fluorinated monoclinic HfO2(-111), with 18.3 F per nm², Si atom (bonded to 3 H and N; Si-N 1.70 Å) of intact adsorbed trisilylamine, coverage 0.76 per nm²
functional: r²SCAN ΔSCF on r²SCAN+rVV10 geometries
remark: its lab check passed, but had no case like this; the surface is metastable, as it has a lower form; a bond of the surface opens
Si 2p3/2 core-level binding energy (CLBE, from the surface's pre-adsorption vacuum level, aligned to one measured peak): 107.23 eV

TiSi2(001) (Strukturbericht C54, clean surface), Si atom (bonded to 4 O, and to Si of the surface) of intact adsorbed Si(OEt)4, 0.64 nm⁻² coverage
functional: r²SCAN ΔSCF on r²SCAN+rVV10 geometries
remark: its lab check passed, but had no case like this; the thin slab distorts; the surface is metastable, as it has a lower form
Si 2p3/2 core-level binding energy relative to EF (calibrated against one experimental peak): 101.64 eV
binding energy offset of the silicon 2p3/2 photoemission peak from the substrate's own peak: 2.67 eV
initial-state part of BE(Si 2p3/2) − BE(substrate Si 2p3/2): 1.63 eV
final-state component of the Si 2p3/2 CLS (referenced to the substrate line): 1.04 eV

(0001) face of beta-Si3N4 bearing 6.0 NH2 and 6.0 NH species per square nanometre, Si atom (in a molecule with no bond to the surface; bonded to 3 O and C) of intact adsorbed SiPh(OMe)3, 0.67 nm⁻² coverage
functional: HSE06 ΔSCF on r²SCAN+rVV10 geometries
remark: its lab check passed, but had no case like this
Si 2p3/2 core-level binding energy (CLBE, from the surface's pre-adsorption vacuum level, aligned to one measured peak): 106.64 eV
binding energy offset of the silicon 2p3/2 photoemission peak from the substrate's own peak: 1.96 eV

α-cristobalite SiO2(101) with OSiMe3 and OH coverages of 2.4 and 2.4 nm⁻², Si atom (in SiH2; bonded to 2 H, and to C and Si of the surface) of reacted SiH2 (turned into CH5Si (with CH3 from the slab, on Si)), 0.61 nm⁻² coverage
functional: HSE06 ΔSCF on r²SCAN+rVV10 geometries
remark: its lab check passed, but had no case like this; one of several forms of this termination; other products may be lower
Si 2p3/2 core-level binding energy (CLBE, from the surface's pre-adsorption vacuum level, aligned to one measured peak): 104.80 eV
binding energy offset of the silicon 2p3/2 photoemission peak from the substrate's own peak: -3.07 eV

distorted, bare (100) slab of cubic TaN, Si atom (bonded to 3 H and Si, and to N of the surface) of intact adsorbed Si2H6, 0.65 nm⁻² coverage
functional: RPBE ΔSCF on r²SCAN+rVV10 geometries
remark: its lab check passed, but had no case like this; the thin slab distorts; the surface is metastable, as it has a lower form; the slab is probably too thin, so it may be 0.4 eV off; at best metastable, as a reacted form is lower
Si 2p3/2 core-level binding energy relative to EF (calibrated against one experimental peak): 101.21 eV

Si0.5Ge0.5(100) with all dimers as OH–Si–Ge–H, alternating in orientation along the row, surface Si atom (bonded to O and 2 Ge, and to 2 O of the adsorbate; 0.8 Å below the adsorbate-free surface's top heavy atom) beside intact adsorbed RuO4, 0.82 nm⁻² coverage
functional: HSE06 ΔSCF on r²SCAN+rVV10 geometries
remark: its lab check passed, but had no case like this; one random arrangement of the alloy; at best metastable, as a reacted form is lower; a bond of the surface opens
Si 2p3/2 core-level binding energy (CLBE, from the surface's pre-adsorption vacuum level, aligned to one measured peak): 105.56 eV
binding energy offset of the silicon 2p3/2 photoemission peak from the substrate's own peak: 1.82 eV

(2×1)-reconstructed Si(100) surface with each dimer atom capped by one F, surface Si atom (bonded to F and 2 Si, and to C of the adsorbate; 1.4 Å below the adsorbate-free surface's top heavy atom) beside reacted HCOOH (inserted into a surface Si-Si bond), 0.85 nm⁻² coverage
functional: r²SCAN ΔSCF on r²SCAN+rVV10 geometries
remark: other products may be lower
Si 2p3/2 core-level binding energy (CLBE, from the surface's pre-adsorption vacuum level, aligned to one measured peak): 106.93 eV
binding energy offset of the silicon 2p3/2 photoemission peak from the substrate's own peak: 1.39 eV
initial-state part of BE(Si 2p3/2) − BE(substrate Si 2p3/2): 0.72 eV
final-state component of the Si 2p3/2 CLS (referenced to the substrate line): 0.67 eV

hydroxylated anatase TiO2 (001) facet with 4.7 singly coordinated OH groups per nm², Si atom (in Cl5Si2; bonded to 2 Cl and Si, and to O of the surface) of the adsorbed product of the step O-H* + Si2Cl6 → O-Si(SiCl3)Cl2* + HCl (SiCl3 = trichlorosilyl), 0.78 nm⁻² coverage
functional: HSE06 ΔSCF on r²SCAN+rVV10 geometries
remark: its lab check passed, but had no case like this; the real surface's full reconstruction is left out; the product may have lower forms
Si 2p3/2 core-level binding energy (CLBE, from the surface's pre-adsorption vacuum level, aligned to one measured peak): 107.89 eV

bare Ta(110), Si atom (in SiH3; bonded to 3 H, and to 3 Ta of the surface; one of 2 alike) of the adsorbed product of the step Si2H6 → SiH3* + SiH3*, coverage 0.81 per nm²
functional: PBEsol ΔSCF on r²SCAN+rVV10 geometries
remark: its lab check passed, but had no case like this; the product may have lower forms
Si 2p3/2 core-level binding energy relative to EF (calibrated against one experimental peak): 99.54 eV

bare Pd(111) surface, Si atom (in ClSi; bonded to Cl, and to 3 Pd of the surface) of reacted Si2Cl6 (split into Cl3Si (on Pd), 2 × Cl (on Pd) and ClSi (on Pd)), 0.95 nm⁻² coverage
functional: PBEsol ΔSCF on r²SCAN+rVV10 geometries
remark: its lab check passed, but had no case like this; other products may be lower
Si 2p3/2 core-level binding energy relative to EF (calibrated against one experimental peak): 100.11 eV